First-principles data

Q: What does MPB, on r2SCAN with the gap of HSE06 give for OsBeGe in #151?
A: The smallest distance between the centers of two waveguides for 1550 nm light is 701 nm.

Q: What does MPB, on r2SCAN+rVV10 with the gap of HSE06 give for LiAsSe2 in Cc?
A: The smallest distance between the centers of two waveguides for 1550 nm light is 893 nm.

Task: estimate the MPB, on r2SCAN with the gap of HSE06 result for CuGa2AsS2 in #119.
Answer: smallest distance between the centers of two waveguides for 1550 nm light 1287 nm

Task: estimate the MPB, on r2SCAN with the gap of HSE06 result for cubic BAs in #216.
Answer: smallest distance between the centers of two waveguides for 1550 nm light 1278 nm